Simulation summary

Cr₆AgSe₈ (R3̄) / r2SCAN / formation energy: -0.4 eV/atom
CsRbOsCl4Br2 (I-4m2) / PET-OMat-S (machine-learned potential) / formation energy: -1.3 eV/atom
Y₃CoZn₂ (P4/mmm) / LDA (remark: doubtful: it includes the strain energy of another functional's geometry) / formation energy: -0.2 eV/atom
Co3Ti2Si (P-3m1) / PBEsol / formation energy: -0.6 eV/atom
NaInPH (P63mc) / PET-MAD-S 1.6 (machine-learned potential) / formation energy: -0.4 eV/atom
Ta₂IrAl₃ (P6₃/mmc) / AM05 (remark: doubtful: it includes the strain energy of another functional's geometry) / formation energy: -0.6 eV/atom
WRh₃ (I4/mmm) / r2SCAN+rVV10 / formation energy: -0.2 eV/atom
Sn₂Hg₃Se₂Te₃ (C2/m) / PBEsol / formation energy: -0.2 eV/atom
SrAg₃ (Pmmn) / r2SCAN+SOC / formation energy: -0.2 eV/atom
Ti₂W₅ (C2/m) / PBEsol / formation energy: -0.1 eV/atom
Ga2STe2 (R-3m) / r2SCAN (remark: doubtful: it includes the strain energy of another functional's geometry) / formation energy: -0.3 eV/atom
SrCoNi₄ (P6̄m2) / PET-OMat-S (machine-learned potential) / formation energy: 0.1 eV/atom
CrGa₁₂ (Im3̄) / r2SCAN (remark: doubtful) / formation energy: 0.0 eV/atom
IrNi₇Ge₄ (P3̄m1) / r2SCAN / formation energy: -0.2 eV/atom
Hf₂Nb₂C₃ (C2/m) / PET-MAD-S 1.6 (machine-learned potential) / formation energy: -0.9 eV/atom
Zn2Hg2Se3S (Pm) / HSE06 / formation energy: -0.6 eV/atom